At the PET-MAD-S 1.6 (machine-learned potential) level, ZnNa4As2 [R-3m] ((0001)-plane biaxial strain: -2.4%, cell clamped out of plane) (remark: without LO-TO splitting) shows a top zone-centre optical mode of 345 1/cm. According to HSE06, Mg2CdZn2S5 [R3m] (remark: without LO-TO splitting) has a top zone-centre optical mode of 405 1/cm. At the r²SCAN level, AlGaAsSb [Pmm2] ((001) biaxial strain, ε = -1%) (remark: without LO-TO splitting) shows a top zone-centre optical mode of 355 1/cm. At the r²SCAN level, AgP2 [P2_1/c] ((100) biaxial strain, ε = +2%) (remark: without LO-TO splitting) shows a top zone-centre optical mode of 462 1/cm.